Calculated properties

1. Ag3 Hf1 S4 [No. 215]: HSE06 hybrid DFT density of electronic states g(E) within roughly 0.4 eV on either side of the Fermi level 0.602 states/eV per atom